| compound | space group | case | method | remark | result |
|---|---|---|---|---|---|
| Gd2SCl4 | C2/c | neutral Cl vacancy (next to 2 Gd), 28-atom cell, from the pure elements | PET-OMat-S (machine-learned potential) | - | defect formation enthalpy ΔH<sub>f</sub> 2.95 eV |
| SbAsTe<sub>3</sub> | Pnma | atomically thin sheet, 2 layers thick | HSE06+D3 | - | ionisation energy 5.02 eV |
| Ni3CuAl2 | P4/mmm | (101) surface, 8.2 Å film | GGA-PBEsol | - | E<sub>surf</sub> 2.43 J m-2 |
| ordered Cd<sub>0.625</sub>Hg<sub>0.375</sub>S<sub>0.5</sub>Se<sub>0.5</sub> | R3m | neutral interstitial Hg, supercell size: 48 atoms, reference: pure elements | DFT-LDA | doubtful: it includes the strain energy of another functional's geometry | defect formation enthalpy ΔH<sub>f</sub> 1.37 eV |